{"formula": "monoclinic ThTlTe₂Br", "sg": "P2₁/m, monoclinic", "case": "(010) slab, 8.9 Å film", "xc": "N12-SX", "remark": "doubtful: it includes the strain energy of another functional's geometry", "surface energy per unit area [J/m2]": 0.34}
{"formula": "tetragonal Fe₄Ir₂GaGe", "sg": "P4̄m2, tetragonal", "case": "zinc on the gallium site (ZnGa), 1 in 4", "xc": "PBEsol+DMFT", "long-time d-shell moment in the paramagnet (maximum over sites) [μB]": 2.556, "highest instantaneous on-site magnetic moment of the d electrons [μB]": 2.767}
{"formula": "hexagonal Mg₂RuIn", "sg": "P6₃/mmc, hexagonal", "case": "(0001) slab, 8.3 Å film", "xc": "DFT-HSE06", "remark": "doubtful: it includes the strain energy of another functional's geometry", "surface energy per unit area [J/m2]": 0.97}
{"formula": "Ba2MgUO6", "sg": "Fm-3m", "case": "Sr substituting for Ba, 1 in 8", "xc": "AK13", "calculated largest E_g near the Fermi energy [eV]": 2.133, "calculated energy of the lowest unoccupied state relative to the highest occupied state [eV]": 2.133}
{"formula": "tetragonal YNpSb₂", "sg": "P4/mmm, tetragonal", "xc": "PET-OMat-S (machine-learned potential)", "shear modulus (VRH average) [GPa]": 29.01, "E_Hill [GPa]": 74.25, "C11 [GPa]": 92.46, "C12 [GPa]": 63.92, "C13 [GPa]": 10.79, "C33 [GPa]": 150.4}
{"formula": "AgCu2SbSe4", "sg": "I-42m", "case": "Hg substituting for Ag, 1 in 4", "xc": "r²SCAN+SOC", "density of states N(E) averaged over approximately E_F ± 0.4 eV [states/eV per atom]": 0.271}
{"formula": "trigonal Zr₃RhGa₅", "sg": "P31m, trigonal", "case": "neutral vacancy on the zirconium sublattice (VZr), 27-atom cell", "xc": "DFT-HSE06", "density of states N(E) averaged over approximately E_F ± 0.4 eV [states/eV per atom]": 0.257}
{"formula": "cubic MgPtNiAl", "sg": "F4̄3m, cubic", "xc": "PBEsol+DMFT", "long-time d-shell moment in the paramagnet (maximum over sites) [μB]": 0.128, "highest instantaneous on-site magnetic moment of the d electrons [μB]": 0.932, "quasiparticle mass enhancement 1/Z": 1.247}
{"formula": "cubic Rb3Bi", "sg": "Fm-3m", "case": "(110) surface, 12.6 Å film", "xc": "DFT-HSE06", "calculated minimum direct band gap [eV]": 0.401}
{"formula": "tetragonal Sr₂MgPd₄Si₃", "sg": "P4̄m2, tetragonal", "case": "neutral magnesium-on-silicon antisite defect (MgSi) (5-fold site), 40-atom cell", "xc": "DFT-PBEsol", "density of states N(E) averaged over approximately E_F ± 0.4 eV [states/eV per atom]": 0.507}
{"formula": "monoclinic Li₂ScMnSe₄", "sg": "P2/m, monoclinic", "xc": "DFT-HSE06", "density of states N(E) averaged over approximately E_F ± 0.4 eV [states/eV per atom]": 0.183, "spin polarization near E_F [%]": 93.97, "maximum local spin moment [μB]": 4.288}
{"formula": "monoclinic BaTiV₂O₈", "sg": "C2/m, monoclinic", "case": "(110) slab, 14.1 Å film", "xc": "DFT (LDA)", "remark": "doubtful: it includes the strain energy of another functional's geometry", "surface energy per unit area [J/m2]": 1.60}
{"formula": "tetragonal ZrIrPtZn", "sg": "I4̄m2, tetragonal", "case": "niobium on the zirconium site (NbZr), 1 in 8", "xc": "BEEF-vdW", "density of states N(E) averaged over approximately E_F ± 0.4 eV [states/eV per atom]": 0.351}
{"formula": "trigonal LaBSiO₅", "sg": "P3₁, trigonal", "case": "neutral vacancy on the oxygen sublattice (VO) (site 1 of 5), 24-atom cell", "xc": "HISS", "calculated largest E_g near the Fermi energy [eV]": 5.975, "calculated energy of the lowest unoccupied state relative to the highest occupied state [eV]": 5.975}
{"formula": "Cu₃Sn", "case": "(111)-oriented film, about 9 Å thick, with Al for the outermost Sn", "xc": "DFT-PBEsol", "mean distance to the closest neighbouring atom [Å]": 2.589, "thickness between the outermost atoms [Å]": 6.530, "first-neighbor distance from a substitutional site to the film's host atoms [Å]": 2.660}
{"formula": "hexagonal ordered TaW₀.₅Mo₀.₅P₂", "sg": "P6̄m2, hexagonal", "case": "niobium on the tantalum site (NbTa), 1 in 8", "xc": "OFR2", "density of states N(E) averaged over approximately E_F ± 0.4 eV [states/eV per atom]": 0.428}
{"formula": "TaMo3S7Se", "sg": "P3m1", "case": "neutral Se-on-S antisite (site 3 of 7), 48-atom cell, from the pure elements", "xc": "PET-OMat-S (machine-learned potential)", "remark": "doubtful: it includes the strain energy of another functional's geometry", "energy of formation [eV]": 0.54}
{"formula": "SnO2", "sg": "Fd-3m", "case": "(001) surface, 4.5 Å film", "xc": "rigid-ion Morse (force field)", "surface energy per unit area [J/m2]": 1.29}
{"formula": "triclinic Pb₇S₄Se₃", "sg": "P1, triclinic", "case": "arsenic on the selenium site (AsSe) (site 2 of 3), 1 in 6", "xc": "PET-OMAD-S (machine-learned potential)", "energy of substitution [eV]": 1.22}
{"formula": "cubic Ba₂FeNbO₆", "sg": "Fm3̄m, cubic", "xc": "CHGNet 0.3.0 (machine-learned potential)", "remark": "not the ground state", "isotropic aggregate V_P [km s⁻¹]": 5.701, "S-wave velocity of the polycrystalline material [km s⁻¹]": 2.952, "Debye characteristic temperature from elastic data [K]": 409.4}
{"formula": "monoclinic NaY₂AgSe₄", "sg": "P2/m, monoclinic", "case": "neutral silver-on-yttrium antisite defect (AgY) (site 1 of 2), 32-atom cell, from the pure elements", "xc": "DFT-PBEsol", "energy of formation [eV]": 5.39}
{"formula": "tetragonal Ag₂ZnAlTe₄", "sg": "I4̄, tetragonal", "case": "germanium on the aluminum site (GeAl), 1 in 4", "xc": "DFT-PBEsol", "density of states N(E) averaged over approximately E_F ± 0.4 eV [states/eV per atom]": 0.441}
{"formula": "cubic MgTl₂MnF₆", "sg": "Fm3̄m, cubic", "case": "oxygen on the fluorine site (OF), 1 in 18", "xc": "DFT-HSE06", "energy of substitution [eV]": 3.01}
{"formula": "tetragonal Co₃Si", "sg": "I4/mcm, tetragonal", "case": "(101) slab, 6.0 Å film", "xc": "HSEsol", "remark": "doubtful: it includes the strain energy of another functional's geometry", "surface energy per unit area [J/m2]": 1.63}
{"formula": "orthorhombic RaAg₂SnSe₄", "sg": "I222, orthorhombic", "case": "neutral selenium-on-tin antisite defect (SeSn), 32-atom cell", "xc": "DD-r²SCANH", "calculated largest E_g near the Fermi energy [eV]": 1.489, "calculated energy of the lowest unoccupied state relative to the highest occupied state [eV]": 1.489}
{"formula": "monoclinic Ca₃Ga₄Al₂", "sg": "C2/m, monoclinic", "case": "(010) slab, 8.8 Å film", "xc": "PBEsol+D3(BJ)", "remark": "doubtful: it includes the strain energy of another functional's geometry", "surface energy per unit area [J/m2]": 1.37}
{"formula": "monoclinic Cs₂AuCuSe₂", "sg": "C2/m, monoclinic", "xc": "r²SCAN+SOC", "remark": "doubtful: it includes the strain energy of another functional's geometry", "ΔH_f [eV per atom]": -0.88}
{"formula": "hexagonal LaCuGa", "sg": "P6̄2m, hexagonal", "case": "(101̄0) slab, 18.2 Å film", "xc": "DFT-r2SCAN", "surface energy per unit area [J/m2]": 1.09}
{"formula": "monoclinic Ti₁₀AuSb₅", "sg": "C2, monoclinic", "case": "neutral vacancy on the antimony sublattice (VSb) (next to 2 Au and 8 Ti), 32-atom cell, from the pure elements", "xc": "r²SCAN+SOC", "remark": "doubtful: it includes the strain energy of another functional's geometry", "energy of formation [eV]": 3.08}
{"formula": "RaAgPoF", "sg": "P4/nmm", "case": "(100) surface, 9.4 Å film", "xc": "DFT-HSE06", "calculated electronic band gap [eV]": 1.29}
{"formula": "rhombohedral Pt₂AuCu", "sg": "R3̄m, rhombohedral", "xc": "r²SCAN+D3(BJ)", "density of states N(E) averaged over approximately E_F ± 0.2 eV [states/eV per atom]": 0.470, "mean Fermi velocity ⟨v_F⟩ [10⁵ m/s]": 7.381}
{"formula": "tetragonal La₂AgSi₂", "sg": "P4/mbm, tetragonal", "xc": "r²SCAN+SOC", "density of states N(E) averaged over approximately E_F ± 0.4 eV [states/eV per atom]": 0.536}